{"compound": "aluminum nitride (AlN)", "system": "complex formed by a C atom occupying a N lattice site and a Hf atom occupying an Al lattice site (CN–HfAl), charge -1, spin 1/2, about Cs symmetry, nucleus: Al with 4 N at 1.85 to 1.90 Å, 5.32 Å from the atom with the most spin, mean of 2 alike", "method": "hybrid DFT (HSE06)", "remark": "the isotropic part lacks core polarization", "isotropic hyperfine parameter a for ²⁷Al [MHz]": 23.8, "axial part b of the aluminum-27 hyperfine interaction (A∥ = A_iso + 2b) [MHz]": 1.04}
{"compound": "alpha-alumina", "space_group": "No. 167", "system": "complex formed by a Cl atom occupying an O lattice site and a La atom occupying an Al lattice site (ClO–LaAl), charge 0, spin 1/2, about C1 symmetry, nucleus: Al with 5 O at 1.79 to 1.95 Å and 1 Cl at 2.25 Å, 3.4 Å from the atom with the most spin", "method": "r²SCAN on HSE06 geometries", "remark": "this charge is never the stable one; the isotropic part lacks core polarization", "isotropic hyperfine parameter a for ²⁷Al [MHz]": 61.2, "axial part b of the aluminum-27 hyperfine interaction (A∥ = A_iso + 2b) [MHz]": 1.15}